Formula; Case; Theory; Remark; Result
N on O's site in amorphous In-Ga oxide (In:Ga = 1:1); at an O site originally bonded to Ga at 1.82 Å, Ga at 2.01 Å, In at 2.16 Å, In at 2.20 Å; HSE06; "a learned potential made the glass; not checked against measurements, and a related check on crystals missed; a single hole may be bound too weakly; one site in one model; includes a lasting rearrangement of the glass"; effective correlation energy U -1.13 eV
a-Ta2O5 with a surface OH coverage of 4.7 per nm²; reaction OH* + aniline → NHPh* + H2O, surface cell area 1.27 nm², p = 10 Pa; transition-state theory on r2SCAN+rVV10; "this method missed its lab check on sticking probabilities; one patch of a glass that a learned potential made; the slab has a lower form"; "log10 of the net rate per site in s⁻¹ at 150 °C, ignoring competing reactions -2.5; log10 of the net rate per site in s⁻¹ at 250 °C, ignoring competing reactions -0.1; log10 of the net rate per site in s⁻¹ at 350 °C, ignoring competing reactions -0.2; log10 of the net rate per site in s⁻¹ at 450 °C, ignoring competing reactions -0.3"
ZnF2(110) facet; reaction Zn* + F* + Sn(acac)2(g) → Zn(acac)* + SnF(acac)(g) at a top Zn atom (originally bonded to 5 F), 1.65 nm² slab cell; HSE06-D3(BJ)//r2SCAN+rVV10; not checked against measurements; reaction energy ΔE for taking up the ligand -0.66 eV
an O vacancy in amorphous In-Ga-Zn oxide (In:Ga:Zn = 3:2:1); 174-atom sample no. 8; HSE06 + transition-state theory with r2SCAN prefactors; "a learned potential made the glass; not checked against measurements"; "trap-limited defect diffusivity at 100 °C as log10(D in cm²/s), E_F at the CBM, trapping in charge state 0 -20.7; trap-limited defect diffusivity at 200 °C as log10(D in cm²/s), E_F at the CBM, trapping in charge state 0 -16.7; trap-limited defect diffusivity at 300 °C as log10(D in cm²/s), E_F at the CBM, trapping in charge state 0 -14.1; trap-limited defect diffusivity at 400 °C as log10(D in cm²/s), E_F at the CBM, trapping in charge state 0 -12.2"
a-In–Ga–Zn–O with cation ratio In:Ga:Zn = 2:1:1; "In atom (bonded to 5 O; 3.82 Å from the defect) at an O vacancy holding one H (charge +1; as H on metal; the missing O was bonded to 3 In and 1 Zn; nearest metals Zn at 1.9 Å, In at 2.2 Å, In at 2.4 Å, In at 2.6 Å and In at 3.5 Å)"; r2SCAN; "such values missed their lab check, which had only other elements; a learned potential made the glass"; "C_Q(¹¹⁵In) -180 MHz; EFG tensor asymmetry 0.88"
gas-phase dissociative ionization e⁻ + SbH2(OMe) → SbH(OMe) + H⁺ + 2 e⁻; -; PBE0-D3(BJ)//ωB97X-D3(BJ); not checked against measurements; thermochemical threshold E_th(0 K) 16.28 eV
2H-WSe2 (P63/mmc) with As on 6.25% of the Se sites (2.0×10²¹ cm⁻³); bulk layered crystal, periodic array of neutral dopants, at the undoped r2SCAN+rVV10 lattice, no spin-orbit coupling; r2SCAN on r2SCAN+rVV10 geometries; the same calculation in HSE06 missed its lab check; theoretical energy gap change of the dopant-free host with an equal number of holes in a homogeneous neutralizing background 0.015 eV
the reaction MoI* + H* → Mo* + HI* on Si-terminated Mo3Si(110); -; optB88-vdW//rev-vdW-DF2; this method puts whole depositions too far uphill; reaction energy with each species adsorbed separately 1.71 eV
NiAl(110) (clean surface); "Ru atom (in a molecule with no bond to the surface; bonded to 10 C) of intact adsorbed Ru(EtCp)2, coverage 1.08 × 10¹⁴ cm⁻²"; r2SCAN ΔSCF on r2SCAN+rVV10 geometries; "not checked against measurements; less sure for a transition metal in a compound"; initial-state part of the Ru 3d5/2 shift (relative to Ru bonded to 10 C in gaseous Ru(EtCp)2, after adding the adsorbate-free surface's work function) 0.69 eV
second intermediate formed during Si–N scission of the Si3N4 model cluster Si(OH)3-N(SiH3)2 by H2F3⁻ in water; "3 further explicit waters, etchant at 1 mol/L, associative path; at this point: adduct"; B3LYP-D4/C-PCM; -; "internuclear distance of the scissile Si–N bond to the leaving group 2.149 angstrom; new Si–F bond length 1.686 angstrom; ∠(new bond, bond to LG) 176 deg"
conversion of surface-bound Me-amd and N2H4 into surface-bound HMe-amd and NH2NH on copper (111); HMe-amd: N,N'-dimethylacetamidine, Me-amd: N,N'-dimethylacetamidinate; harmonic transition-state theory on rev-vdW-DF2; this method missed its lab check on barriers; "log10(k_f/s⁻¹) at 200 °C, per site at unit coverages 7.5; log10(k_f/s⁻¹) at 300 °C, per site at unit coverages 8.1; log10(k_f/s⁻¹) at 400 °C, per site at unit coverages 8.5; base-10 logarithm of the per-site reverse rate constant in s⁻¹ at 300 °C and unit coverages 9.6"
adlayer of TiCp on Al-terminated γ-TiAl(110); slab cell with a surface area of 1.37 nm²; r2SCAN+rVV10//rev-vdW-DF2; "not checked against measurements; at best metastable in rev-vdW-DF2; the energy of spin polarization is rev-vdW-DF2's; the slab's lower magnetic state isn't used"; ΔE_f per adsorbate at 5.1 nm^-2 vs. Ti(s), CH4(g), H2(g), mean 5.44 eV